Calculated properties

Compound & Symmetry & System & Method & C$_{Q}$(⁶⁷Zn) [MHz] & EFG asymmetry parameter η & Voronoi atomic spin population ρ [electrons] & Local s-channel spin population (PAW-sphere projection) [electrons] & p contribution to the site's PAW-sphere spin magnetisation [electrons] & Integrated d spin density inside the atomic PAW sphere [electrons] \\
\hline
InGaZnO4 & P2/m & Al on Zn's site next to N on O's site, Ga and Zn ordered in rows, charge +1, spin 1/2, on the O site with 2 Ga and 2 Zn at a mean 2.03 Å, about Cs symmetry, nucleus: Zn with 4 O at 1.93 to 2.03 Å, 2.55 Å from the atom with the most spin & HSE06 hybrid DFT & 8.97 & 0.46 & 0.015 & -0.004 & -0.003 & 0.015 \\